{"compound": "(100)-oriented AgIn4 surface", "space_group": "I4/m, tetragonal", "system": "thickness t = 10.3 Å", "method": "WC", "remark": "doubtful", "electronic density of states near the Fermi level (within about 0.2 eV) [states/eV per atom]": 0.364}
{"compound": "ilmenite magnesium titanate", "system": "sodium-on-titanium substitution (Na_Ti), 1 out of 8", "experiment": "undoped MgTiO3 (geikielite, R-3): band gap 3.7 eV", "method": "TPSSh", "calculated maximum gap around the Fermi energy [eV]": 2.444, "calculated E_LUMO − E_HOMO [eV]": 1.750, "total spin magnetic moment of the cell [μ_B]": 3, "maximum site-projected spin moment [μ_B]": 0.583}